α-cristobalite SiO2(101) with 4.9 single silanols per nm², band of the rock of CH2 bonded to C and N (mixed with the C-C stretch of CH2 bonded to C and N; the 3rd highest in wavenumber of 4 such; one mode per cell) at the reacting site after the step O-H* + SiMe3(NC4H8) → O-SiMe2(NC4H8)* + CH4, 1.6 nm² cell
functional: r2SCAN+rVV10
remark: the product may have lower forms
contribution of the assigned motion to the band: 22 %